Relaxed structures from a DFT study of SiH3 adsorbed on Si-terminated tetragonal WSi2(112) precovered with 6.4 Br per nm²

They can include metastable forms and reference structures, such as a clean host or a free molecule. Learned potentials proposed many of the starting structures, and made any amorphous part.

A slab (Br8H3Si61W24), relaxed in rev-vdW-DF2 with the first 48 atoms held:
96
Lattice="12.8777 0 0 -3.2607 9.6582 0 0 0 25" pbc="T T F"
Si 3.079 3.092 6
Si 9.518 3.092 6
Si -0.154 6.311 6
Si 6.285 6.311 6
Si 3.051 9.531 6
Si 9.49 9.531 6
Si 5.51 2.3 6.67
Si 11.949 2.3 6.67
Si 2.276 5.519 6.67
Si 8.715 5.519 6.67
Si -0.957 8.739 6.67
Si 5.482 8.739 6.67
W 1.479 1.485 7.322
W 7.918 1.485 7.322
W 4.685 4.705 7.322
W 11.124 4.705 7.322
W 1.451 7.924 7.322
W 7.89 7.924 7.322
Si 3.887 0.671 7.973
Si 10.326 0.671 7.973
Si 0.654 3.89 7.973
Si 7.093 3.89 7.973
Si 3.86 7.109 7.973
Si 10.299 7.109 7.973
Si 3.085 3.098 8.643
Si 9.524 3.098 8.643
Si -0.148 6.317 8.643
Si 6.29 6.317 8.643
Si 3.057 9.537 8.643
Si 9.496 9.537 8.643
W 5.493 2.283 9.294
W 11.932 2.283 9.294
W 2.26 5.503 9.294
W 8.699 5.503 9.294
W -0.973 8.722 9.294
W 5.465 8.722 9.294
Si 1.462 1.468 9.946
Si 7.901 1.468 9.946
Si 4.668 4.688 9.946
Si 11.107 4.688 9.946
Si 1.435 7.907 9.946
Si 7.874 7.907 9.946
Si 3.893 0.676 10.616
Si 10.332 0.676 10.616
Si 0.66 3.896 10.616
Si 7.099 3.896 10.616
Si 3.866 7.115 10.616
Si 10.304 7.115 10.616
W -0.144 6.302 11.25
W 9.505 3.092 11.267
W 6.29 6.299 11.275
W 3.039 9.539 11.252
W 9.508 9.534 11.253
W 3.082 3.09 11.368
Si 5.434 2.321 11.926
Si 11.965 2.289 11.87
Si 8.698 5.504 11.877
Si -0.953 8.734 11.878
Si 5.454 8.751 11.896
Si 2.252 5.532 12.028
Si 8.052 1.414 12.605
Si 1.477 7.918 12.65
Si 4.753 4.719 12.668
Si 1.48 1.435 12.757
Si 11.068 4.678 12.774
Si 7.882 7.894 12.767
W 10.395 0.68 13.124
W 10.299 7.11 13.108
W 0.578 3.893 13.201
W 7.148 3.942 13.235
W 3.932 7.181 13.177
W 3.919 0.576 13.257
Si -0.177 6.287 13.793
Si 9.51 9.454 13.844
Si 9.551 3.024 13.862
Si 6.308 6.274 13.873
Si 6.237 1.508 14.018
Si 2.896 3.507 13.968
Si 12.035 2.211 14.479
Si 8.998 5.443 14.48
Si -0.875 8.527 14.504
Si 5.862 8.615 14.491
Si 2.691 8.894 14.566
Si 3.396 5.619 15.005
Br 3.376 1.84 15.578
Si 0.789 4.576 15.648
H 1.895 5.842 15.696
Br 6.714 3.007 15.788
H -0.253 5.31 16.447
H 1.559 3.749 16.63
Br 8.993 5.481 16.743
Br -1.27 8.498 16.74
Br 6.08 8.701 16.733
Br 11.877 2.097 16.754
Br 2.371 8.776 16.809
Br 4.421 5.354 17

A slab (Br8H3Si61W24), relaxed in rev-vdW-DF2 with the first 48 atoms held:
96
Lattice="12.8777 0 0 -3.2607 9.6582 0 0 0 25" pbc="T T F"
Si 3.079 3.092 6
Si 9.518 3.092 6
Si -0.154 6.311 6
Si 6.285 6.311 6
Si 3.051 9.531 6
Si 9.49 9.531 6
Si 5.51 2.3 6.67
Si 11.949 2.3 6.67
Si 2.276 5.519 6.67
Si 8.715 5.519 6.67
Si -0.957 8.739 6.67
Si 5.482 8.739 6.67
W 1.479 1.485 7.322
W 7.918 1.485 7.322
W 4.685 4.705 7.322
W 11.124 4.705 7.322
W 1.451 7.924 7.322
W 7.89 7.924 7.322
Si 3.887 0.671 7.973
Si 10.326 0.671 7.973
Si 0.654 3.89 7.973
Si 7.093 3.89 7.973
Si 3.86 7.109 7.973
Si 10.299 7.109 7.973
Si 3.085 3.098 8.643
Si 9.524 3.098 8.643
Si -0.148 6.317 8.643
Si 6.29 6.317 8.643
Si 3.057 9.537 8.643
Si 9.496 9.537 8.643
W 5.493 2.283 9.294
W 11.932 2.283 9.294
W 2.26 5.503 9.294
W 8.699 5.503 9.294
W -0.973 8.722 9.294
W 5.465 8.722 9.294
Si 1.462 1.468 9.946
Si 7.901 1.468 9.946
Si 4.668 4.688 9.946
Si 11.107 4.688 9.946
Si 1.435 7.907 9.946
Si 7.874 7.907 9.946
Si 3.893 0.676 10.616
Si 10.332 0.676 10.616
Si 0.66 3.896 10.616
Si 7.099 3.896 10.616
Si 3.866 7.115 10.616
Si 10.304 7.115 10.616
W -0.153 6.326 11.248
W 6.258 6.306 11.249
W 3.09 3.086 11.279
W 9.51 3.08 11.274
W 3.054 9.509 11.256
W 9.478 9.545 11.264
Si 11.942 2.287 11.873
Si 2.281 5.513 11.88
Si 8.683 5.559 11.873
Si -0.97 8.742 11.881
Si 5.525 8.671 11.877
Si 5.472 2.263 12.091
Si 7.851 1.593 12.603
Si 1.442 7.932 12.643
Si 4.71 4.699 12.716
Si 11.094 4.7 12.734
Si 1.455 1.498 12.767
Si 7.836 7.904 12.885
W 0.635 3.924 13.106
W 10.313 7.132 13.123
W 3.874 0.636 13.227
W 10.389 0.724 13.233
W 7.162 3.981 13.186
W 3.841 7.098 13.295
Si 9.53 3.116 13.845
Si 2.962 3.283 13.829
Si -0.27 6.333 13.825
Si 9.477 9.523 13.833
Si 6.342 6.297 13.929
Si 4.796 9.378 14.05
Si 11.951 2.523 14.488
Si 8.899 5.526 14.477
Si 1.944 5.771 14.491
Si -1.084 8.88 14.531
Si 2.532 9.207 14.502
Si 4.344 2 15.219
Br 6.453 3.032 15.599
H 6.229 6.305 15.63
Si 4.572 6.405 15.65
Br 9.646 0.024 15.8
H 4.418 5.01 16.136
Br 12.005 2.467 16.749
Br 8.844 5.516 16.75
Br 1.629 5.634 16.754
H 4.611 7.382 16.77
Br -1.327 8.572 16.761
Br 2.455 9.182 16.81
Br 3.405 2.289 17.227

A slab (Br8H3Si61W24), relaxed in rev-vdW-DF2 with the first 48 atoms held:
96
Lattice="12.8777 0 0 -3.2607 9.6582 0 0 0 25" pbc="T T F"
Si 3.079 3.092 6
Si 9.518 3.092 6
Si -0.154 6.311 6
Si 6.285 6.311 6
Si 3.051 9.531 6
Si 9.49 9.531 6
Si 5.51 2.3 6.67
Si 11.949 2.3 6.67
Si 2.276 5.519 6.67
Si 8.715 5.519 6.67
Si -0.957 8.739 6.67
Si 5.482 8.739 6.67
W 1.479 1.485 7.322
W 7.918 1.485 7.322
W 4.685 4.705 7.322
W 11.124 4.705 7.322
W 1.451 7.924 7.322
W 7.89 7.924 7.322
Si 3.887 0.671 7.973
Si 10.326 0.671 7.973
Si 0.654 3.89 7.973
Si 7.093 3.89 7.973
Si 3.86 7.109 7.973
Si 10.299 7.109 7.973
Si 3.085 3.098 8.643
Si 9.524 3.098 8.643
Si -0.148 6.317 8.643
Si 6.29 6.317 8.643
Si 3.057 9.537 8.643
Si 9.496 9.537 8.643
W 5.493 2.283 9.294
W 11.932 2.283 9.294
W 2.26 5.503 9.294
W 8.699 5.503 9.294
W -0.973 8.722 9.294
W 5.465 8.722 9.294
Si 1.462 1.468 9.946
Si 7.901 1.468 9.946
Si 4.668 4.688 9.946
Si 11.107 4.688 9.946
Si 1.435 7.907 9.946
Si 7.874 7.907 9.946
Si 3.893 0.676 10.616
Si 10.332 0.676 10.616
Si 0.66 3.896 10.616
Si 7.099 3.896 10.616
Si 3.866 7.115 10.616
Si 10.304 7.115 10.616
W -0.153 6.326 11.248
W 6.257 6.306 11.249
W 3.089 3.086 11.278
W 9.51 3.08 11.274
W 3.054 9.508 11.256
W 9.477 9.545 11.264
Si 11.941 2.287 11.872
Si 2.28 5.512 11.88
Si 8.683 5.559 11.873
Si -0.969 8.742 11.881
Si 5.525 8.671 11.876
Si 5.473 2.264 12.088
Si 7.849 1.593 12.605
Si 1.441 7.932 12.643
Si 4.71 4.698 12.717
Si 11.093 4.701 12.734
Si 1.455 1.497 12.766
Si 7.837 7.904 12.884
W 0.635 3.922 13.106
W 10.313 7.133 13.123
W 3.875 0.638 13.227
W 10.387 0.723 13.233
W 7.163 3.982 13.186
W 3.84 7.098 13.296
Si 9.53 3.114 13.846
Si 2.962 3.281 13.83
Si -0.269 6.331 13.824
Si 9.477 9.525 13.833
Si 6.342 6.297 13.927
Si 4.797 9.377 14.051
Si 11.953 2.517 14.487
Si 8.901 5.524 14.477
Si 1.944 5.77 14.492
Si -1.081 8.879 14.531
Si 2.532 9.209 14.499
Si 4.34 1.997 15.224
Br 6.449 3.031 15.598
H 6.226 6.314 15.632
Si 4.574 6.404 15.652
Br 9.646 0.021 15.802
H 4.418 5.012 16.142
Br 12.011 2.46 16.748
Br 8.851 5.506 16.75
Br 1.631 5.635 16.754
H 4.601 7.385 16.77
Br -1.323 8.568 16.76
Br 2.454 9.182 16.808
Br 3.401 2.289 17.231

A slab (Br8Si60W24), relaxed in rev-vdW-DF2 with the first 48 atoms held:
92
Lattice="12.8777 0 0 -3.2607 9.6582 0 0 0 25" pbc="T T F"
Si 3.079 3.092 6
Si 9.518 3.092 6
Si -0.154 6.311 6
Si 6.285 6.311 6
Si 3.051 9.531 6
Si 9.49 9.531 6
Si 5.51 2.3 6.67
Si 11.949 2.3 6.67
Si 2.276 5.519 6.67
Si 8.715 5.519 6.67
Si -0.957 8.739 6.67
Si 5.482 8.739 6.67
W 1.479 1.485 7.322
W 7.918 1.485 7.322
W 4.685 4.705 7.322
W 11.124 4.705 7.322
W 1.451 7.924 7.322
W 7.89 7.924 7.322
Si 3.887 0.671 7.973
Si 10.326 0.671 7.973
Si 0.654 3.89 7.973
Si 7.093 3.89 7.973
Si 3.86 7.109 7.973
Si 10.299 7.109 7.973
Si 3.085 3.098 8.643
Si 9.524 3.098 8.643
Si -0.148 6.317 8.643
Si 6.29 6.317 8.643
Si 3.057 9.537 8.643
Si 9.496 9.537 8.643
W 5.493 2.283 9.294
W 11.932 2.283 9.294
W 2.26 5.503 9.294
W 8.699 5.503 9.294
W -0.973 8.722 9.294
W 5.465 8.722 9.294
Si 1.462 1.468 9.946
Si 7.901 1.468 9.946
Si 4.668 4.688 9.946
Si 11.107 4.688 9.946
Si 1.435 7.907 9.946
Si 7.874 7.907 9.946
Si 3.893 0.676 10.616
Si 10.332 0.676 10.616
Si 0.66 3.896 10.616
Si 7.099 3.896 10.616
Si 3.866 7.115 10.616
Si 10.304 7.115 10.616
W 3.084 3.077 11.276
W 9.504 3.091 11.272
W -0.139 6.321 11.264
W 6.288 6.3 11.266
W 3.04 9.541 11.258
W 9.504 9.533 11.252
Si 5.436 2.345 11.898
Si 11.968 2.291 11.867
Si 2.295 5.521 11.891
Si 8.701 5.504 11.878
Si -0.962 8.735 11.883
Si 5.448 8.737 11.907
Si 8.052 1.419 12.617
Si 1.463 7.943 12.629
Si 1.458 1.444 12.758
Si 4.681 4.689 12.831
Si 11.107 4.678 12.777
Si 7.883 7.89 12.765
W 10.397 0.683 13.142
W 0.654 3.91 13.119
W 10.314 7.109 13.118
W 7.149 3.949 13.237
W 3.873 7.149 13.187
W 3.899 0.608 13.274
Si 9.566 3.034 13.875
Si 2.955 3.27 13.863
Si -0.15 6.256 13.854
Si 6.279 6.277 13.854
Si 9.493 9.471 13.858
Si 6.207 1.577 14.028
Si 12.054 2.32 14.484
Si 8.982 5.47 14.488
Si 2.273 5.611 14.538
Si -0.922 8.565 14.501
Si 5.846 8.596 14.512
Si 2.72 8.961 14.561
Br 3.341 1.837 15.671
Br 6.574 3.151 15.794
Br 12.054 2.285 16.743
Br 8.985 5.498 16.746
Br -1.218 8.464 16.746
Br 2.273 5.289 16.781
Br 6.079 8.537 16.756
Br 2.437 8.965 16.808
